Simulation summary

Crystal; Case; Theory; Remark; Cu-H bond distance [Å]; Minimum Cu–Cu bond length [Å]; Largest bonded Cu–Cu distance [Å]; Bond length between surface Cu and adsorbate Ge [Å]
pristine Cu(111); "surface Cu atom (bonded to H and 9 Cu, and to Ge of the adsorbate; 0.1 Å above the adsorbate-free surface's top heavy atom; one of 2 alike) beside intact adsorbed Ge2H6, coverage 1.14 per nm²"; r2SCAN+rVV10; "partly dissociated, with a bond stretched by over 18%; at best metastable, as a reacted form is lower"; 1.68; 2.46; 2.59; 2.39